DFT results

Calculations on a Ga atom (bonded to 4 O; 3.16 Å from the defect) at interstitial H (charge +1; as a hydroxyl; nearest metals Zn at 2.4 Å, In at 2.5 Å, Zn at 2.8 Å, Zn at 2.9 Å and Ga at 3.2 Å) in a-InGaZnO4 at a low density of 4.75 g/cm³ with HSE06 on r2SCAN geometries (remark: such values missed their lab check; a learned potential made the glass; includes a lasting rearrangement of the glass) yield a ⁷¹Ga quadrupolar coupling constant C_Q of 22.2 MHz.

With r²SCAN, we obtain for an interstitial O2 molecule in amorphous In-Ga-Zn oxide (In:Ga:Zn = 10:1:1) (at a site beside a void where it rests at charge 0 as a triplet O2 molecule, with O bonded to In at 2.61 Å, and O bonded to Zn at 2.40 Å) (remark: a learned potential made the glass; not checked against measurements, and a related check on crystals missed; one site in one model; in a larger cell the conduction band may take its electrons) a (0/2-) defect level below the bottom of the conduction band of 0.27 eV and a (-/2-) defect level below the bottom of the conduction band of 0.17 eV.

Calculations on wurtzite GaN with Sc on 8.33% of the cation sites ((0001) film at -3% biaxial strain, one quasi-random Ga44Sc4N48 cell, single domain) with r²SCAN (remark: the same calculation in r2SCAN+rVV10 missed its lab check) yield a d33,eff of a clamped film along the film normal of 1.07 pm/V.

With rev-vdW-DF2, we obtain for N2O adsorbed on the Co(0001) surface (remark: some starts fell apart, so it may be short-lived) a change in zero-point vibrational energy (ZPVE) upon adsorption of -0.04 eV, a net Bader charge of the adsorbate of -1.18 e, an adsorbate-induced work function change, one adsorbate per 0.85 nm² of 0.41 eV and a maximum harmonic vibrational wavenumber of the adsorbate of 1022 cm^-1.

Calculations on the cyclo[C(CHCH)CHCHCHCHCH] surface species on molybdenum (111) with optB88-vdW//rev-vdW-DF2 (remark: the same calculation in rev-vdW-DF2 missed its lab check) yield a formation energy referenced to gas-phase CH4 and H2 of 6.43 eV.

With ωB97M-V/SMD//B3LYP-D4, we obtain for the second transition state in the aqueous cleavage of the Si-C bond of Si(OSiH3)(OH)2-CH3 (a cluster model of a low-k organosilicate) by HF2⁻ (3 further explicit waters, etchant at 1 mol/L, associative path; at this point: Si-C breaks and H transfer) a Wiberg index of the scissile Si–C bond to the leaving group of 0.42, an intrinsic atomic orbital partial charge on the central silicon atom of 1.88 e and a leaving-carbon IAO charge of -0.88 e.

With LC-ωPBE-D3(BJ)/SMD//B3LYP-D4, we obtain for the aqueous reaction of water with Si(NH2)3-N(SiH3)2 (a model cluster for silicon nitride) that breaks the Si–N bond with the help of H2PO4⁻ (3 extra explicit H2O, [etchant] = 1 M, associative pathway) (remark: this method missed its lab check; in ωB97M-V/SMD it lies below a neighboring minimum, so is no barrier from that side) a G(TS2) − G(separated reactants) for H transfer at 25 °C of 0.2 kJ/mol.

Calculations on HCl on the hydroxylated (001) facet of monoclinic-phase ZrO2 bearing 7.5 bridging OH nm⁻² (coverage 0.93 per nm², reacted: split into Cl (on Zr) and H (on O), 1 Cl-H bond opened) with RPBE-D3//r2SCAN+rVV10 (remark: not checked against measurements; other products may be lower) yield a ΔE_ads, reactive, from the gas phase (exothermic < 0) of -1.17 eV.

With transition-state theory on optB88-vdW//r2SCAN+rVV10, we obtain for the reaction O-[C3H9Si]* + MoO2Br2 → O-MoO2Br* + [C3H9Si]Br at a full inhibitor layer of (dimethylamino)trimethylsilane (bound by SiMe3(NMe2) + H* → SiC3H9* + C2H7N; 2.8 per nm²), less one molecule per cell, on a-SiO2 (4.1 OH/nm²) (cell footprint 1.45 nm², gas pressure set to 10 Pa) (remark: not checked against measurements; one patch of a glass that a learned potential made; the slab has a lower form; with estimated vibrations) a log10 of the net rate per site in s⁻¹ at 250 °C, ignoring competing reactions of -10.5, a log10 of the net rate per site in s⁻¹ at 400 °C, ignoring competing reactions of -8.3 and a log10 of the net rate per site in s⁻¹ at 550 °C, ignoring competing reactions of -6.8.

With r2SCAN+rVV10, we obtain for vacancy-compensated Be-doped wurtzite GaN (Be on 6.25% of cation sites, vacancies on 2.08% of N sites) (stress-free, one Ga45Be3N47 SQS, homogeneous ferroelectric reversal along the path through the layered-hexagonal nonpolar reference) an average displacement of the anions with respect to the cations of 1.272 Å and a path-averaged dynamical charge of the anion of -2.98 e.

With PBEsol on HSE06 geometries, we obtain for Ge on Si's site next to interstitial Co in diamond cubic Si [Fd-3m] (charge +1, spin 1, about C2v symmetry, nucleus: Si with 3 Si at 2.35 Å and 1 Ge at 2.39 Å, 4.58 Å from the atom with the most spin, mean of 2 alike) (remark: the isotropic part lacks core polarization) an A_iso(²⁹Si) of -3.03 MHz and a silicon-29 dipolar hyperfine coupling constant (A∥ − A_iso)/2 of -1.08 MHz.

With HSE06, we obtain for TaMoN [P4/nmm] (r2SCAN structure) (remark: the lattice has imaginary phonons at 295 K in one or more functionals) an a-axis ρ₀λ figure of merit in the constant-mean-free-path approximation of 9.52 ×10⁻¹⁶ Ω m², a c-axis ρ₀λ figure of merit in the constant-mean-free-path approximation of 93.7 ×10⁻¹⁶ Ω m² and a ρλ product (constant mean free path, from the direction-averaged conductivity) of 13.6 ×10⁻¹⁶ Ω m².

With PW6B95-D3(BJ)//ωB97X-D3(BJ), we obtain for the pre-reactive complex for the oxidative addition reaction Pt(PF3)3 + Si2H6 → Pt(SiH3)2(PF3)3 in the gas phase (singlet state) (remark: not checked against measurements) a relative enthalpy ΔH at 298 K (isolated reactants taken as zero) of -31.1 kJ/mol.

With r2SCAN-D4//ωB97X-D3(BJ), we obtain for gaseous SiF2ClI (name: chlorodifluoroiodosilane) an IE_ad of 10.02 eV.

With RPBE//rev-vdW-DF2, we obtain for CH3CH2C* → CH3CHC* + H* on the Ni/Si-terminated NiSi(010) surface (lattice parameters b < a < c) (remark: not checked against measurements) an energy of reaction with all species adsorbed separately of -0.04 eV.

With LAK + defect scattering theory, we obtain for the B interstitial in W [Im-3m] (remark: spin-orbit coupling would change it) a dilute-limit defect resistivity per at.% of 7.08 μΩ cm per at.%.

With r2SCAN+rVV10, we obtain for a shorted metal-ferroelectric-metal structure of Pca2_1 Hf0.5Zr0.5O2(001) with Al(111) as top and bottom electrodes (8 cation planes thick, ordered alloy, fcc Al strained to fit the film, abrupt single-domain model, polarization counted from cubic fluorite, at the interface that the polarization points toward) (remark: not checked against measurements; the electrode is strained by up to 6.9%) an areal density of Zr(film)–Al(electrode) contacts of 15.1 per nm², a smallest interatomic separation between film-side Zr and electrode-side Al of 2.96 Å and an average Zr–Al contact length (Zr in the film, Al in the electrode) of 3.09 Å.

Calculations on the reaction O-H* + Hf(NMe2)4 → O-Hf(NMe2)3* + HNMe2 (Hf(NMe2)4 = tetrakis(dimethylamido)hafnium) at a full inhibitor layer of methanethiol (bound by MeSH + OH* → CH3S* + H2O; 3.3 per nm²), less one molecule per cell, on a-HfO2 (6.7 OH/nm²) (1.19 nm² supercell) with optB88-vdW//r2SCAN+rVV10 (remark: not checked against measurements; one patch of a glass that a learned potential made) yield a ΔE_TS (vs. separated reactants) of -1.45 eV, an activation barrier relative to the adsorbed state of 0.03 eV, a ΔE_TS = E_TS(with inhibitor) − E_TS(without inhibitor), best site on each surface of 0.56 eV, a ΔE_rxn (separated reactants → adsorbed products) of -1.95 eV and an overall reaction energy, separated reactants to separated products of -1.85 eV.

Calculations on an H atom (neighbours Ga at 1.59 Å (which has 3 O), Ga at 2.09 Å (4 O); nearest O at 2.41 and 2.68 Å) at an O vacancy holding one H (charge +1; as H on metal; the missing O was bonded to 3 Ga; nearest metals Ga at 1.8 Å, Ga at 2.2 Å, Ga at 2.3 Å, Ga at 2.8 Å and Ga at 3.4 Å) in amorphous ternary oxide containing indium and gallium in a mole ratio of 1 to 5 with r²SCAN (remark: such values missed their lab check, which had only other elements; a learned potential made the glass) yield a ²H quadrupole coupling C_Q (eQV_zz/h) of 0.082 MHz and a quadrupolar asymmetry parameter η_Q of 0.12.

Calculations on the reaction O-H* + MoOCl4 → O-MoOCl3* + HCl on model native oxide of W: a-WO3, 4.1 OH nm⁻² (1.46 nm² supercell) with ωB97M-V//r2SCAN+rVV10 (remark: not checked against measurements; one patch of a glass that a learned potential made) yield a ΔE_rxn (separated reactants → adsorbed products) of -0.57 eV, an overall reaction energy, separated reactants to separated products of -0.42 eV and a desorption energy of the gaseous by-product of 0.15 eV.

With r²SCAN, we obtain for an O atom (bonded to 1 Ga and 2 Zn; 2.96 Å from the defect) at an O vacancy (charge +2; the missing O was bonded to 1 In and 3 Zn; nearest metals Zn at 2.4 Å, Zn at 2.4 Å, Zn at 2.4 Å, In at 2.6 Å and Zn at 3.1 Å) in non-crystalline In–Ga–Zn oxide with [In]:[Ga]:[Zn] = 1:1:4 (remark: not checked against measurements; a learned potential made the glass; includes a lasting rearrangement of the glass; without the cell's charged background, about 0.2 eV higher per unit of positive charge; with the core hole its sign may differ) an O 1s XPS binding energy shift (initial-state approximation) referenced to the mean of all O sites in the defect-free film of 0.19 eV and a defect-induced initial-state shift in the O 1s binding energy of the same atom of 0.49 eV.

With r2SCAN on r2SCAN+rVV10 geometries, we obtain for a C atom (bonded to 3 H and C) of intact adsorbed EtCOOH on pristine Ir(111) (at a coverage of 0.98/nm²) (remark: the hole is probably overscreened in this small cell) a Q_Bader of C (final state, incl. core-hole charge) of -1.11 e and an increase in the adsorbate's Bader electron population with the core hole (an overestimate of the charge transfer) of 0.35.

With optB88-vdW//r2SCAN+rVV10, we obtain for HfCl4 adsorbed on a full inhibitor layer of ethanethiol (bound by EtSH → C2H5S* + ½ H2; 6.3 per nm²), less one molecule per cell, on bare Ru(0001) (1.57 nm² cell) (remark: not checked against measurements) an energy of molecular adsorption, with negative values meaning bound of -0.37 eV.

Calculations on the reaction Si-CH3 + H2S → Si-SH + CH4 of one molecule with one Si-CH3 bond in hydrogenated amorphous silicon carbonitride (SiCN:H) with 39% H (modelled as Si36N22C28H54) (at one 1.87 Å bond picked for a low product, with the attacked Si bonded to 2 N and 2 C, and the leaving C to 3 H and 1 Si at angles of 109°, 110° and 114° to the bond) with PBE0-D3(BJ) on r2SCAN+rVV10 geometries (remark: the glass is a bond-switching model) yield a calculated Γ-point band gap of the cell before the molecule is introduced of 5.39 eV, a calculated Γ–Γ gap of the periodic cell at the reactant-complex geometry of 5.37 eV, a calculated E_LUMO − E_HOMO at Γ for the TS cell of 4.80 eV and a calculated E_g(Γ) of the product cell of 5.37 eV.

With HSE06 on r2SCAN+rVV10 geometries, we obtain for Al in place of Hf paired with a vacancy of O at the 180° domain wall on (110) in polar orthorhombic (Pca21) Hf0.5Zr0.5O2 (with the tetragonal pattern reversed and the polar layers in register, cations ordered in planes that alternate along c, charge +1, defect at (0, 0, 0) and (0.25, -0.25, 0.25) of the non-polar parent's cell, 3-fold O site, one defect per 74 Å² of wall, wall moving with oxygen crossing the cation plane) (remark: not checked against measurements; depends on the cell's width; an upper bound; uncorrected for its images' field, which can attract the wall) an energy barrier for the domain wall to step through the defect in the easier direction of 0.173 eV, a barrier to the wall stepping through the defect in the less favorable direction of 0.852 eV, a ΔE_barrier for the DW to pass the defect, overall, easier direction of 1.020 eV and a largest overall uphill energy for the domain wall to get past the defect, harder of the two directions of 1.020 eV.

Calculations on H3PO4-assisted hydrolysis of the Si–O bond in the SiO2 cluster model Si(OH)3-OSiH3 in aqueous solution (3 extra explicit H2O, [etchant] = 1 M, associative pathway) with DLPNO-CCSD(T)/CBS//B3LYP-D4 plus ωB97M-V/SMD solvation (remark: this method missed its lab check) yield a relative free energy of the product complex (PC) at 25 °C, with the sum of the isolated reactants set to zero of 31.0 kJ/mol.

With HSE06 on HSE06+D3(BJ) geometries, we obtain for an O atom (bonded to 2 Hf at 1.99 to 2.02 Å with an angle of 153°; 1.7 Å from the defect's centre; 2.4 Å into the amorphous HfO2 from the interface) at an O vacancy (charge +2; 2.1 Å into the amorphous HfO2 from the interface) in a stack of a-HfO2/1L-MoS2 heterostructure (remark: one small model of the interface) a ground-state O partial charge from intrinsic atomic orbitals of -0.79 e.

With PBEsol on rescaled r2SCAN geometries, we obtain for oxygen trapped by the aluminum vacancy in titanium aluminum nitride (TiAlN2) [I4_1/amd] (O next to 2 Al and 3 Ti and 1 N, host N displaced off the lattice sites, including the vacancy's formation, O taken from O2 gas, removed Al referred to the pure element) (remark: not checked against measurements; a site further from the vacancy may bind it more) an energy of solution ΔE_sol (ZPE not included) of 2.18 eV and a solution energy with zero-point vibrational energy (ZPVE) evaluated at the r2SCAN level of 2.22 eV.

Calculations on gaseous Al(allyl)2 (name: bis(allyl)aluminium) with ωB97M-V//ωB97X-D3(BJ) yield a contribution of aluminum 3p atomic orbitals to the molecular orbital that loses an electron on vertical ionization of 32 %, a contribution of carbon 2p atomic orbitals to the molecular orbital that loses an electron on vertical ionization of 32 %, a contribution of aluminum 3s atomic orbitals to the molecular orbital that loses an electron on vertical ionization of 26 %, a portion of the vertically ionised orbital falling outside the shells occupied in the free atoms of 5 % and a root-mean-square radius of the orbital emptied on vertical ionisation of 2.2 Å.

Calculations on an isolated system of one neutral germanium atom and one neutral platinum atom (lowest electronic state found, classical scattering, repulsive part of the potential, vs. center-of-mass energy) with scalar-relativistic ωB97M-V (remark: not checked against measurements) yield a momentum-transfer cross section at 100 eV of 4.65 Å², a momentum-transfer cross section at 300 eV of 3.07 Å², a momentum-transfer cross section at 1000 eV of 1.73 Å² and a momentum-transfer cross section at 3000 eV of 0.969 Å².

Calculations on the reaction S(surface) + 2 H2O(g) → 2 O(surface) + H2S(g) + H2(g) on 1L-MoS2 after S → 2 O exchange at 8.6 S sites per nm² (1.40 nm² surface cell) with rev-vdW-DF2//r2SCAN+rVV10 (remark: not checked against measurements; a rebuilt layer, which a real surface needn't reach) yield a mean reaction energy between zero coverage and this coverage of 2.41 eV and a mean energy of reaction for raising the coverage from 5.7 per nm² to this value of 2.27 eV.

With scalar-relativistic PBE0, we obtain for an isolated pair of neutral Kr and Ir atoms (lowest electronic state found, head-on collision, by centre-of-mass energy) (remark: not checked against measurements) a r_min at 300 eV of 0.941 Å, a r_min at 1000 eV of 0.696 Å and a r_min at 3000 eV of 0.512 Å.